Computed values

- extra O atom at an interstitial site near the amorphous SiO2/amorphous InGaZnO4 interface, 1.8 Å inside a-SiO2 from interface 1, Si coordination number 2 (q = +2) and 2 (q = -2): r2SCAN (remark: one site in one model; the same calculation in HSE06 missed its lab check) (0/-2) charge transition level above the a-InGaZnO4 VBM 1.22 eV